Calculated properties

When MgSnPAs (space group Cc) is calculated with HSE, the enthalpy of formation is -0.39 eV atom⁻¹. When ordered HgS<sub>0.75</sub>Te<sub>0.125</sub>Se<sub>0.125</sub> (space group Cm) is calculated with GGA-PBEsol, the enthalpy of formation is -0.18 eV atom⁻¹. When SrScIn (space group P4/nmm) is calculated with HSE (remark: doubtful: it includes the strain energy of another functional's geometry), the enthalpy of formation is -0.40 eV atom⁻¹. When RuSn<sub>4</sub> (space group Ccce) is calculated with MS0 (remark: doubtful: it includes the strain energy of another functional's geometry), the enthalpy of formation is -0.13 eV atom⁻¹. When Ag<sub>2</sub>GeS<sub>3</sub> (space group Imm2) is calculated with HSE, the enthalpy of formation is -0.28 eV atom⁻¹. When Ag2GeS3 (Cmc21) is measured, the formation enthalpy is -198 kJ/mol (298 K, EMF). We ran r²SCAN+D3(BJ) on Sc<sub>6</sub>Sb<sub>3</sub>AsSe<sub>2</sub> (space group C2/m) and found that its enthalpy of formation is -1.49 eV atom⁻¹. We ran HSE on Ti<sub>5</sub>NbTa<sub>2</sub>C<sub>6</sub> (space group Amm2) and found that its enthalpy of formation is -0.88 eV atom⁻¹. When MoIr<sub>2</sub> (space group Cmcm) is calculated with r²SCAN, the enthalpy of formation is -0.35 eV atom⁻¹. We ran TPSS on tetragonal scheelite bismuth vanadate (remark: doubtful: it includes the strain energy of another functional's geometry) and found that its enthalpy of formation is -1.94 eV atom⁻¹. We ran vdW-DF3-opt1 on Ti2SnS4Te2 (space group Cm) and found that its enthalpy of formation is -0.88 eV atom⁻¹. We ran r²SCAN on CuInSnTe<sub>3</sub>Se (space group P1) and found that its enthalpy of formation is -0.33 eV atom⁻¹. When a 2D slab of InSbS<sub>4</sub> (space group P2/m) (1L) is calculated with r²SCAN-L (remark: doubtful: it includes the strain energy of another functional's geometry), the enthalpy of formation is -0.37 eV atom⁻¹. We ran MACE-MPA-0 (machine-learned potential) on η-carbide Nb<sub>3</sub>Cr<sub>3</sub>C and found that its enthalpy of formation is -0.22 eV atom⁻¹. When ordered Al<sub>0.625</sub>In<sub>0.375</sub> (space group Amm2) is calculated with GGA-PBEsol, the enthalpy of formation is 0.17 eV atom⁻¹. We ran DFT-LDA on LaSi (space group Cmcm) and found that its enthalpy of formation is -0.78 eV atom⁻¹. As measured, LaSi (Pnma) has a formation enthalpy of -130 kJ/mol (298 K). When Ru<sub>2</sub>Cu<sub>3</sub>Pt<sub>5</sub>Al<sub>4</sub> (space group Amm2) is calculated with HSE (remark: doubtful: it includes the strain energy of another functional's geometry), the enthalpy of formation is -0.34 eV atom⁻¹. We ran HSE on CaRhZn (space group Pnma) (remark: doubtful: it includes the strain energy of another functional's geometry) and found that its enthalpy of formation is -0.50 eV atom⁻¹. We ran vdW-DF-cx on PdAu4Ag3 (space group I4/mmm) (remark: doubtful: it includes the strain energy of another functional's geometry) and found that its enthalpy of formation is -0.07 eV atom⁻¹. When Ta<sub>3</sub>W<sub>3</sub>Mo<sub>2</sub> (space group Immm) is calculated with HSE (remark: doubtful: it includes the strain energy of another functional's geometry), the enthalpy of formation is -0.12 eV atom⁻¹. When Au<sub>2</sub>Cu<sub>2</sub>SnSb (space group I4mm) is calculated with r²SCAN-L (remark: doubtful: it includes the strain energy of another functional's geometry), the enthalpy of formation is 0.00 eV atom⁻¹. When ordered Au<sub>2</sub>Zn<sub>0.5</sub>Hg<sub>0.5</sub>GeS<sub>4</sub> (space group Pm) is calculated with PBEsol+D3 (remark: doubtful: it includes the strain energy of another functional's geometry), the enthalpy of formation is -0.19 eV atom⁻¹. We ran DFT-LDA on monoclinic indium vanadate (space group C2/m) (remark: doubtful: it includes the strain energy of another functional's geometry) and found that its enthalpy of formation is -2.25 eV atom⁻¹. When ordered CrAl<sub>0.5</sub>In<sub>0.5</sub>Se<sub>3</sub> (space group Cm) is calculated with r²SCAN+rVV10, the enthalpy of formation is -0.80 eV atom⁻¹. When Ta<sub>3</sub>Mn<sub>3</sub>Co<sub>3</sub>Al<sub>2</sub>Ga (space group Imm2) is calculated with HSE (remark: doubtful: it includes the strain energy of another functional's geometry), the enthalpy of formation is 0.01 eV atom⁻¹.